| compound | symmetry | case | functional | remark | result |
|---|---|---|---|---|---|
| Ba2RuInO6 | Fm-3m | +1% (111) biaxial strain | hybrid DFT (HSE06) | not the ground state | magnetization M 0.30 μB/atom |
| Ti3PbB | Pm-3m | - | hybrid DFT (HSE06) | - | bulk modulus B 140 GPa |